Task: estimate the GGA-PBEsol result for an Al substitutional on Hg in rhombohedral Hg1 K2 P2 Rb2 (R-3m, #166) (1 in 4) (remark: doubtful: the moment doesn't fit the electron count, so bands are partly filled on this k-mesh).
Answer: net spin moment of the cell 0.750 μB and largest spin moment on one atom 0.027 μB

Task: estimate the GGA-PBEsol result for a Mo substitutional on Mn in orthorhombic MnAl6 (1 in 4).
Answer: substitution energy 0.5 eV

Q: What does GGA-PBEsol give for the (010) surface of In3SbS6 (P21/m) (7.7 Å film)?
A: The surface energy is 0.4 J/m2.

Task: estimate the r2SCAN+rVV10 result for rhombohedral Cr1 S8 Sb3 (R-3m, #166).
Answer: net magnetic moment 0.2 μB/atom

Task: estimate the r²SCAN result for trigonal Al2 Ni2 Zn1 (P-3m1, #164).
Answer: density of states within about 0.4 eV of the Fermi level 0.409 states/eV per atom

Task: estimate the HSE result for monoclinic La1 P1 Sb5 Y5 (Cm, #8).
Answer: density of states within about 0.4 eV of the Fermi level 0.104 states/eV per atom

Q: What does GGA-PBEsol give for HfTa2WC4 (R3m)?
A: The density of states within about 0.4 eV of the Fermi level is 0.306 states/eV per atom.

Task: estimate the GGA-PBEsol result for a slab cut parallel to the (010) plane of Ga2 Nb3 Ti1 (about 13 Å thick (on the ordered crystal's own axes), with Zn for the outermost Ga).
Answer: work function 3.9 eV